DFT results

Pd6CuAl2(001) slab (Fmmm), film 12.1 angstroms in thickness
functional: LDA
density of states within about 0.2 eV of the Fermi level: 0.304 states/eV per atom

In2SeS4 (C2/m)
functional: LDA
hole mass (harmonic mean over directions): 1.113 m_e